Computed values

- the reaction cyclo[CH2CH2CH2CH2CH2CH2]* → cyclo[CH2CH2CH2CH2CH2CH]* + H* on Ru/Si-terminated CsCl-type RuSi(110): rev-vdW-DF2 (remark: not checked against measurements) reaction energy for separately adsorbed reactants and products 0.53 eV
- O vacancy near the interface of m-HfO2(001) on a-SiO2, in monoclinic HfO2, 3.5 Å from interface 2, at a 3-Hf coordinated site: DFT-HSE06 (remark: one site in one model; this method missed its lab check) (-1/-2) charge transition level above the VBM of amorphous SiO2 6.04 eV, EC − Et (-1/-2, a-SiO2) 1.43 eV
- the gas-phase dissociative ionization e⁻ + WF5(OSiMe3) → WF5 + OSiMe3⁺ (rearranged) + 2 e⁻: B2GP-PLYP-D3(BJ)//ωB97X-D3(BJ) (remark: not checked against measurements) thermodynamic threshold (T = 0 K) 10.84 eV
- gas-phase ion-pair formation e⁻ + GaMe2(hfac) → GaMe(hfac)⁺ + CH3⁻ + e⁻, hfac: hexafluoroacetylacetonato: B2GP-PLYP-D3(BJ)//ωB97X-D3(BJ) (remark: not checked against measurements) thermodynamic threshold (T = 0 K) 9.68 eV